Computed values

We ran hybrid DFT (HSE06) on P incorporated on the W sublattice (PW) in WO<sub>3</sub> [P2<sub>1</sub>/c] and found that its E(3+/2+) - E<sub>VBM</sub> is 0.98 eV, its E<sub>CBM</sub> - E(3+/2+) is 2.09 eV, its E(2+/1+) - E<sub>VBM</sub> is 1.68 eV, its E<sub>CBM</sub> - E(2+/1+) is 1.40 eV, its E(1+/1−) - E<sub>VBM</sub> is 1.89 eV and its E<sub>CBM</sub> - E(1+/1−) is 1.19 eV.

We ran hybrid DFT (HSE06) on interstitial H in rhombohedral B4C [R-3m] and found that its E(1+/0) - E<sub>VBM</sub> is 2.36 eV and its E<sub>CBM</sub> - E(1+/0) is 0.17 eV.